Computed values

compound & case & method & remark & thermodynamic threshold energy at 0 K [eV] \\
\hline
gas-phase dissociative ionization e⁻ + B(OEt)3 → B(OEt)2⁺ + OEt + 2 e⁻ & - & B2GP-PLYP-D3(BJ)//ωB97X-D3(BJ) & not checked against measurements; a structure keeps a stray imaginary mode & 11.37 \\
Cl-loss channel forming WClBr⁻ in DEA to gaseous WCl$_2$Br & - & CCSD(T)//ωB97X-D3(BJ) & not checked against measurements; a ground state's spin is unsure & 2.40 \\
gas-phase dissociative ionization e⁻ + B(CH2tBu)Cl2 → BCl2⁺ + CH2tBu + 2 e⁻ & - & B2GP-PLYP-D3(BJ)//ωB97X-D3(BJ) & not checked against measurements & 11.63 \\
dissociative electron ionisation of an isolated PO$_2$Br molecule into POBr⁺, atomic oxygen and 2 outgoing electrons & - & ωB97M-V//ωB97X-D3(BJ) & not checked against measurements & 15.51 \\
polar dissociation of an isolated ReOF$_2$ molecule to ReF$_2$⁺ and O⁻ by electron impact & - & ωB97M-V//ωB97X-D3(BJ) & not checked against measurements & 14.39 \\
polar dissociation of an isolated MoCl$_5$ molecule to MoCl$_4$⁺ and Cl⁻ by electron impact & - & B2GP-PLYP-D3(BJ)//ωB97X-D3(BJ) & not checked against measurements & 7.11 \\
gas-phase DEA channel SiH(SiH$_3$)$_2$ + e⁻ → SiH$_3$SiH⁻ + SiH$_3$ & - & r2SCAN-D4//ωB97X-D3(BJ) & not checked against measurements & 0.86 \\
gas-phase ion-pair formation e⁻ + NiMe → Ni⁺ + CH3⁻ + e⁻ & - & CCSD(T)//ωB97X-D3(BJ) & not checked against measurements & 10.14 \\
gas-phase dissociative ionization e⁻ + RuMe2 → RuMe⁺ + CH3 + 2 e⁻ & - & B2GP-PLYP-D3(BJ)//ωB97X-D3(BJ) & not checked against measurements; a ground state's spin is unsure & 9.73 \\
gas-phase dissociative electron attachment e⁻ + EtCOOH → C2H5⁻ + HOCO & parent molecule: propionic acid & B2GP-PLYP-D3(BJ)//ωB97X-D3(BJ) & not checked against measurements & 4.26 \\
Cl-loss channel forming GeH$_2$F⁻ in DEA to gaseous GeH$_2$FCl & - & r2SCAN-D4//ωB97X-D3(BJ) & not checked against measurements & 2.19 \\
electron attachment to an isolated Sn(OAc)$_2$ molecule with dissociation into neutral Sn(OAc) and the OAc⁻ anion & - & r2SCAN-D4//ωB97X-D3(BJ) & not checked against measurements & 1.03 \\